Simulation summary

interstitial As at the Σ7 (321)[-111] symmetric tilt grain boundary in diamond-cubic Si, defect charge 0, 1 atom per 1.66 nm² of GB plane
functional: DD-PBE0
remark: not checked against measurements
impurity segregation energy at the preferred site with respect to an interstitial position in bulk Si (negative = exothermic): -3.21 eV